Calculated properties

* hexagonal AlAuZr [P6₃mc, No. 186], on the lattice of ZrAuGa: r²SCAN (remark: doubtful) e-ph resistivity at 300 K (I ∥ ab) 39.83 μΩ·cm, c-axis ρ_e-ph at 300 K 90.79 μΩ·cm, λ_e-ph 0.235, electronic MFP λ_e (T = 300 K) 17.90 nm
* trigonal ZnBe₂As₂ [P3m1, No. 156]: LDA D(E) averaged from about 0.2 eV below to about 0.2 eV above E_F 0.155 states/eV per atom